DFT results

PBEsol+D3 predicts that wurtzite AlAs (uniaxially strained by +2% along [0001], zero transverse strain) has an electron effective mass of 0.29 m_0. As measured, unstrained AlAs (zincblende, F-43m) has an electron mass of 0.35 m_e (X minimum).
r²SCAN+D3(BJ) predicts that C18H10Cl2O2S2 [P-1] (uniaxially strained by -3.6% along [100], zero transverse strain) (remark: doubtful) has an electron effective mass of 6.57 m_0.
DFT (r2SCAN) gives Sr5Bi2OTe [P4/mmm] an electron effective mass of 0.25 m_0.
DFT (PBEsol) predicts that Cu3PSe4 [Pmn21] (-3% equibiaxial strain in (001), other strain components zero) (remark: doubtful: the gap is so narrow that the bands may be inverted) has an electron effective mass of 0.06 m_0.
r²SCAN+rVV10 predicts that MoS3 [Pnma] (biaxial ε∥ = +2.4%, (001) plane) has an electron effective mass of 1.33 m_0.
optB88-vdW gives GaAlSb2 [R3m] an electron effective mass of 0.03 m_0.
rSCAN gives AlN [Fm-3m] (uniaxially strained by -3% along [110], zero transverse strain) an electron effective mass of 0.37 m_0.
DFT-LDA gives In2O3 [Cmc21] an electron effective mass of 0.27 m_0. Experiment gives In2O3 (cubic, Ia-3) an electron mass of 0.3 m_e.
GLLB-SC predicts that Hg3Mg5S7Se [P3m1] has an electron effective mass of 0.22 m_0.
GLLB-SC predicts that Cd3GeS3Te [Amm2] (biaxial ε∥ = -1.5%, (001) plane) has an electron effective mass of 0.45 m_0.
DFT (PBEsol) predicts that GdCuSTe [R-3m] (-0.5% uniaxial strain along [0001]) (remark: doubtful) has an electron effective mass of 7.67 m_0.
DFT (r2SCAN) predicts that Pb2Mg5S4Se3 [R3m] (same cell size and shape as Hg2Mg5S4Se3) has an electron effective mass of 0.88 m_0.
hybrid DFT (HSE06) predicts that spinel ZnGa2O4 (+0.8% axial strain in the [001] direction) has an electron effective mass of 0.27 m_0.
DFT (PBEsol) gives InAl2PSb2 [Cm] (remark: doubtful) an electron effective mass of 0.10 m_0.
mBEEF predicts that Cs2NaScCl6 double perovskite (biaxial ε∥ = +1%, (001) plane) (remark: doubtful: the result may have an error that comes from the set-up or the analysis) has an electron effective mass of 4.36 m_0.
DFT (PBEsol) gives Bi3NbO7 [C2221] an electron effective mass of 0.60 m_0.
TASK gives Li4SiGeS6 [P1] an electron effective mass of 1.57 m_0.
mBEEF gives BaHfSb2O8 [C2/m] (same cell size and shape as BaHfAs2O8) an electron effective mass of 0.53 m_0.
DFT-LDA gives In3Ga2N5 [I-4m2] (remark: doubtful: the gap is so narrow that the bands may be inverted) an electron effective mass of 0.03 m_0.
mTASK predicts that Ga5Al3Se7S [P3m1] (0.5 GPa) (remark: doubtful) has an electron effective mass of 0.64 m_0.
r²SCAN+rVV10 predicts that orthorhombic HgO (-0.75% axial strain in the [100] direction) has an electron effective mass of 1.06 m_0.
MS-PBEl predicts that ZnSnSSe [P63mc] (+1% equibiaxial strain in (0001), other strain components zero) has an electron effective mass of 0.45 m_0.
optB88-vdW gives C3H6N10O3 [P1] (8 GPa) (remark: doubtful) an electron effective mass of 4.58 m_0.
DFT (r2SCAN) gives ordered Mg0.25Zn0.75O [Pmc21] (sheared by +1.5% between the [010] and [001] axes) an electron effective mass of 0.25 m_0.